Calculations on cyclo[CH2CH2CHCHCH] adsorbed on Ir(211) with rev-vdW-DF2 (remark: this method missed its lab check) yield a formation energy referenced to gas-phase CH4 and H2 of 2.70 eV. Calculations on a vacant O site near the interface of the Hf0.5Zr0.5O2/SiO2 stack on the (001) face of Si (2.3 Å into the amorphous SiO2 from interface 3, the second interface of SiO2 with Hf0.5Zr0.5O2, at a site bonded to 2 Si, Fermi level at the VBM of Si, against O2 molecules) with r2SCAN meta-GGA (remark: one site in one model; not converged with the cell's size; not checked against measurements) yield a ΔEf, charge state +1 of 7.04 eV.